Computed values

orthorhombic LaCrFe11 in No. 44 was studied in r2SCAN, where its worst-axis ρ0λ equals 24.8 ×10⁻¹⁶ Ω m² and its transport spin polarisation equals 70 %.
orthorhombic Hf2NbCo2 in No. 71 was studied in r2SCAN, where its worst-axis ρ0λ equals 14.5 ×10⁻¹⁶ Ω m².
RhCu2Zn in I-4m2 was studied in r2SCAN, where its worst-axis ρ0λ equals 11.8 ×10⁻¹⁶ Ω m².
orthorhombic LiNpTiS4 in No. 74 was studied in r2SCAN, where its worst-axis ρ0λ equals 277 ×10⁻¹⁶ Ω m² and its transport spin polarisation equals 100 %.
Within r2SCAN, monoclinic Pd3Ag2Ga8 in No. 10 is found to have a worst-axis ρ0λ of 18.4 ×10⁻¹⁶ Ω m².
tetragonal Ba2CoPtN in No. 123 was studied in r2SCAN, where its worst-axis ρ0λ equals 163 ×10⁻¹⁶ Ω m².
Within r2SCAN, orthorhombic ScPd8Bi2 in No. 71 is found to have a worst-axis ρ0λ of 29.1 ×10⁻¹⁶ Ω m².
Within r2SCAN, CoNiZn2 in P4/mmm is found to have a worst-axis ρ0λ of 16.6 ×10⁻¹⁶ Ω m².